Computed values

With RPBE, we obtain for a single Rh adatom at an In-substituted A-type step of Rh(111), with every second edge atom replaced by In (remark: the same calculation in r2SCAN+rVV10 missed its lab check on barriers; the added element's arrangement is assumed) a hopping barrier on the upper terrace of 0.139 eV, a hopping barrier along the step's foot of 0.649 eV, a barrier for descending the step by a hop, from its upper edge of 0.806 eV, a Ehrlich-Schwoebel barrier by a hop (descent saddle less terrace saddle) of 0.653 eV, a barrier for descending the step by exchange, from its upper edge of 0.199 eV and a Ehrlich-Schwoebel barrier by exchange (descent saddle less terrace saddle) of 0.047 eV. With PBEsol, we obtain for a single Ir adatom at an Ge-substituted A-type step of Ir(111), with every second edge atom replaced by Ge (remark: the same calculation in r2SCAN+rVV10 missed its lab check on barriers; the adatom is metastable, as it's lower once it enters or rearranges the surface; it may sink or react before it hops; the added element's arrangement is assumed) a hopping barrier on the upper terrace of 0.357 eV, a hopping barrier along the step's foot of 1.108 eV, a barrier for descending the step by a hop, from its upper edge of 1.334 eV, a Ehrlich-Schwoebel barrier by a hop (descent saddle less terrace saddle) of 0.205 eV, a barrier for descending the step by exchange, from its upper edge of 0.000 eV and a Ehrlich-Schwoebel barrier by exchange (descent saddle less terrace saddle) of -1.129 eV. With r2SCAN+rVV10, we obtain for a single Cu adatom at a B step (with a triangular microfacet), with Sn in every second site of its edge, of Cu(111) (remark: this method missed its lab check on barriers; the adatom is metastable, as it's lower once it enters or rearranges the surface; the added element's arrangement is assumed) a hopping barrier on the upper terrace of 0.077 eV, a hopping barrier along the step's foot of 0.360 eV, a barrier for descending the step by a hop, from its upper edge of 0.648 eV, a Ehrlich-Schwoebel barrier by a hop (descent saddle less terrace saddle) of 0.658 eV, a barrier for descending the step by exchange, from its upper edge of 0.067 eV and a Ehrlich-Schwoebel barrier by exchange (descent saddle less terrace saddle) of 0.077 eV. Calculations on a single ruthenium adatom at the Ta-substituted A step (square microfacet) of Ru(0001), Ta in every third edge site with RPBE (remark: the same calculation in r2SCAN+rVV10 missed its lab check on barriers; the added element's arrangement is assumed) yield a hopping barrier on the upper terrace of 0.651 eV, a hopping barrier along the step's foot of 1.065 eV, a barrier for descending the step by a hop, from its upper edge of 0.949 eV, a Ehrlich-Schwoebel barrier by a hop (descent saddle less terrace saddle) of 0.149 eV, a barrier for descending the step by exchange, from its upper edge of 0.558 eV and a Ehrlich-Schwoebel barrier by exchange (descent saddle less terrace saddle) of -0.241 eV.